Simulation summary

Q: What does r2SCAN give for Ge substituting for Nb in NbB2 [P-3m1] (1 in 18)?
A: The substitution energy is 5.55 eV.

Task: estimate the r2SCAN+rVV10 result for the (100) surface of SrCuNiF6 [C2] (10.8 Å film).
Answer: ionization potential 6.58 eV